DFT results

With PBEsol ΔSCF on r²SCAN+rVV10 geometries, we obtain for a surface Hf atom (bonded to 6 O, and to 2 F of the adsorbate; 0.8 Å below the adsorbate-free surface's top heavy atom) beside the adsorbed product of the step WF5* → WF4* + F* (earlier: WF6 dissociates at its bond to F) on clean (-111)-oriented monoclinic HfO$_{2}$ surface (coverage = 0.76/nm2) (remark: its lab check passed, but had no case like this; the product may have lower forms; less sure for a transition metal in a compound) a hafnium 4f7/2 core-electron binding energy shift (ΔCEBE) from the same level in the substrate of 0.44 eV.